WTaRuNi in Pmmm
functional: DFT (LDA)
density of electronic states g(E) within roughly 0.2 eV on either side of the Fermi level: 0.717 states/eV per atom
avg. Fermi velocity vF: 4.929 10⁵ m/s

Y3TaN4 in Cmmm
functional: DFT-PBEsol
density of electronic states g(E) within roughly 0.2 eV on either side of the Fermi level: 0.218 states/eV per atom
modulus of rigidity (Hill average): 151.7 GPa
aggregate Young's modulus Y (VRH): 367.6 GPa
polycrystalline Poisson's ratio ν (Hill average): 0.212
polycrystalline P-wave velocity: 7.165 km/s
transverse acoustic velocity vT in polycrystalline form: 4.332 km/s

RhB in I4_1md
functional: DFT-r2SCAN
density of electronic states g(E) within roughly 0.2 eV on either side of the Fermi level: 0.325 states/eV per atom
avg. Fermi velocity vF: 3.353 10⁵ m/s
free-carrier plasma energy averaged over all directions: 3.610 eV
intraband plasma frequency ωp (E ∥ ab): 3.324 eV
ħω_p,c: 4.122 eV
(ρλ)_avg over directions: 18.63 10⁻¹⁶ Ω m²

Ca2La4CoNi3 in Cm
functional: DFT-PBEsol
density of electronic states g(E) within roughly 0.2 eV on either side of the Fermi level: 0.835 states/eV per atom

BaCu2Al in R-3m, +2.25% uniaxial strain along [0001]
functional: r2SCAN+D3(BJ)
density of electronic states g(E) within roughly 0.2 eV on either side of the Fermi level: 0.468 states/eV per atom
avg. Fermi velocity vF: 6.221 10⁵ m/s

Al2C in P-3m1, fixed Al2B cell
functional: r2SCAN+rVV10
density of electronic states g(E) within roughly 0.2 eV on either side of the Fermi level: 0.372 states/eV per atom

TaMoW6 in P4/mmm
functional: DFT (LDA)
remark: doubtful: the k-mesh, or the interpolation on it, may be too coarse
density of electronic states g(E) within roughly 0.2 eV on either side of the Fermi level: 0.403 states/eV per atom

Yb2ScInO in P4/mmm
functional: optB88-vdW
density of electronic states g(E) within roughly 0.2 eV on either side of the Fermi level: 0.383 states/eV per atom

Ni5Al3 in Cmmm, under biaxial strain of +1% in the (010) plane
functional: r2SCAN+rVV10
density of electronic states g(E) within roughly 0.2 eV on either side of the Fermi level: 0.461 states/eV per atom
strain energy: 1.804 meV per atom
mean in-plane stress (negative in compression): 2.557 GPa

Zr3Sn in Pmmn
functional: HSEsol
density of electronic states g(E) within roughly 0.2 eV on either side of the Fermi level: 0.639 states/eV per atom

SrGdZn2Ga2 in P-3m1
functional: DFT-r2SCAN
density of electronic states g(E) within roughly 0.2 eV on either side of the Fermi level: 0.357 states/eV per atom
spin polarisation of the electronic states near the Fermi level: -0.61 %
modulus of rigidity (Hill average): 40.01 GPa
aggregate Young's modulus Y (VRH): 96.86 GPa
elastic tensor component C11: 141.6 GPa
elastic tensor component C12: 20.65 GPa

SnSi3 in Pmma
functional: DFT (LDA)
density of electronic states g(E) within roughly 0.2 eV on either side of the Fermi level: 0.116 states/eV per atom

Sc4P3Se in I4/mmm
functional: HSE12s
density of electronic states g(E) within roughly 0.2 eV on either side of the Fermi level: 0.188 states/eV per atom

Ta3PtN in Pmmm, fixed V3PtN cell
functional: MS-PBEl
density of electronic states g(E) within roughly 0.2 eV on either side of the Fermi level: 0.581 states/eV per atom

Au2CuPd2Sn in R3m, on the lattice of Au2CuIn2Sn
functional: DFT-PBEsol
remark: doubtful: a control may not isolate what it is meant to, or may not be quite as described
density of electronic states g(E) within roughly 0.2 eV on either side of the Fermi level: 0.456 states/eV per atom

Zr2AuZn in Cmmm
functional: r2SCAN+rVV10
density of electronic states g(E) within roughly 0.2 eV on either side of the Fermi level: 0.794 states/eV per atom
avg. Fermi velocity vF: 4.994 10⁵ m/s

LaAu2ZnAl2 in P-3m1
functional: DFT-HSE06
density of electronic states g(E) within roughly 0.2 eV on either side of the Fermi level: 0.400 states/eV per atom

WCo4Al3 in I4/mmm, on the lattice of WRu4Al3
functional: PBEsol+SOC
density of electronic states g(E) within roughly 0.2 eV on either side of the Fermi level: 0.417 states/eV per atom
maximum atom-resolved spin moment: 0.807 Bohr magnetons
max. abs. orbital moment on a single atom: 0.042 Bohr magnetons

Rh2PdZn3 in P4/mmm
functional: DFT-r2SCAN
density of electronic states g(E) within roughly 0.2 eV on either side of the Fermi level: 0.369 states/eV per atom
free-carrier plasma energy averaged over all directions: 5.686 eV
intraband plasma frequency ωp (E ∥ ab): 5.951 eV
ħω_p,c: 5.115 eV
(ρλ)_avg over directions: 11.20 10⁻¹⁶ Ω m²
(ρλ)_ab: 10.14 10⁻¹⁶ Ω m²

CaScSe2 in R-3m
functional: DFT-r2SCAN
density of electronic states g(E) within roughly 0.2 eV on either side of the Fermi level: 0.488 states/eV per atom
avg. Fermi velocity vF: 4.618 10⁵ m/s
free-carrier plasma energy averaged over all directions: 3.961 eV
intraband plasma frequency ωp (E ∥ ab): 4.304 eV
ħω_p,c: 3.165 eV
(ρλ)_avg over directions: 17.42 10⁻¹⁶ Ω m²

Zr3BN in R-3, fixed Zr3CN cell
functional: r2SCAN+SOC
density of electronic states g(E) within roughly 0.2 eV on either side of the Fermi level: 0.636 states/eV per atom

ordered In0.75Al0.25 in Cmmm
functional: vdW-DF-cx
density of electronic states g(E) within roughly 0.2 eV on either side of the Fermi level: 0.443 states/eV per atom

Ta2NbV3C3 in P3m1
functional: mBEEF
remark: doubtful: the average over energy may be far from the value at the Fermi level itself, and can even change the other way
density of electronic states g(E) within roughly 0.2 eV on either side of the Fermi level: 0.348 states/eV per atom

Y2ZnC in P63/mmc
functional: HSEsol
density of electronic states g(E) within roughly 0.2 eV on either side of the Fermi level: 0.836 states/eV per atom